Crystal, Symmetry, Theory, Result
rhombohedral C3Pb7Si4, "R3m, #160", BEEF-vdW, calculated bandgap 0.00 eV
Fr3RbAg4, Pmmm, GGA-PBEsol, elastic-constant Debye temperature TD 95.52 K